Computed values

At the r2SCAN + Kubo-Greenwood on PBEsol geometries level, randomly distributed substitutional Ga on Mo sites in Mo [No. 229] (3.0 per 100 lattice sites, atoms at rest, averaged over directions) shows a residual resistivity of 20.0 μΩ cm and a residual resistivity per defect concentration of 6.7 μΩ cm per % of sites.